According to PET-OMat-S (machine-learned potential), MgScCuTe3 in P21/m (remark: without LO-TO splitting) has a maximum zone-center phonon frequency (no LO-TO splitting) of 226 cm^-1.

At the PBEsol level, Cd5SeTe4 in R3m shows a V/N of 32.9 Å3/atom.